We ran DFT (PBEsol) on CuAu-ordered InGaSb2 (space group P-4m2) (remark: doubtful: it includes the strain energy of another functional's geometry) and found that its E_mix (ref. InSb and GaSb, both F4̄3m) is 14.91 meV atom⁻¹.